Computed values

the self-trapped-hole peroxide state (q = +2) in amorphous InGaZnO4 (on atoms within a few Å of an O site at the top of the valence band, originally bonded to Zn at 1.97 Å, Ga at 1.99 Å, In at 2.13 Å, Zn at 2.16 Å) was studied in HSE06 (relaxed in HSE06) (remark: a learned potential made the glass; not checked against measurements, and a related check on crystals missed; one site in one model), where its effective correlation energy U equals -0.93 eV.

Within hybrid DFT (HSE06), Si_W in free-standing monolayer 2H-WS2 (remark: such values missed their lab check) is found to have a trap level Et − Ev (0/-1) of 1.28 eV, a trap depth Ec − Et (0/-1) of 1.08 eV, an ε(0/-1) − E_vac of -4.83 eV, a trap level Et − Ev (-1/-2) of 2.07 eV, a trap depth Ec − Et (-1/-2) of 0.29 eV and an ε(-1/-2) − E_vac of -4.04 eV.

Within DFT (r2SCAN), monoclinic Pd2PbBi in Cm (after r2SCAN structural relaxation, unit cell with c < a < b) is found to have a resistivity scaling figure of merit ρλ (constant-λ approximation, from orientation-averaged σ) of 19.7 ×10⁻¹⁶ Ω m².

Within r²SCAN+rVV10, a free-standing (111) film of 5 cation layers cut from polar orthorhombic (Pca21) Hf0.5Zr0.5O2 (polar axis c, Hf and Zr in alternate planes, with 1 × (O replaced by N on the positive face and O replaced by F on the negative face) per 45 Å² cell) (remark: not checked against measurements) is found to have a fraction of the bulk polar displacement present at the slab centre, along the bulk polar direction of 102 %, a size of the in-plane polar shift between the cation and anion sublattices in the middle of the film of 0.234 Å and a relative cation–anion displacement at the centre of the film (positive for cations shifted towards the positive surface) of 0.178 Å.

the gas-phase dissociation Ga(SH) → Ga + SH was studied in B2GP-PLYP-D3(BJ)//ωB97X-D3(BJ) (remark: not checked against measurements), where its bond dissociation energy at 0 K equals 3.56 eV.

the gas-phase reaction Ru(tmm)(CO)2 + Si(OH)(NH2)3 → RuH(OSi(NH2)3)(tmm)(CO)2 (second reactant: a molecular model of a silanol on nitride; surface modeled: silicon nitride; tmm: trimethylenemethane) was studied in ωB97M-V//ωB97X-D3(BJ) (remark: not checked against measurements), where its 298 K activation enthalpy for the triplet channel measured from the separated-reactant asymptote equals 216.5 kJ/mol.

the gas-phase electron-impact dissociative ionization e + AlHBr → AlBr⁺ + H + 2e was studied in PBE0-D3(BJ)//ωB97X-D3(BJ) (remark: not checked against measurements), where its 0 K thermochemical limit for the reaction equals 10.50 eV.

the unimolecular decomposition of RuO2Br(g) to RuOBr(g) and O(g) was studied in ωB97M-V//ωB97X-D3(BJ) (remark: not checked against measurements; unsure, as CCSD(T) disagrees; a ground state's spin is unsure), where its bond dissociation energy at 0 K equals 4.62 eV.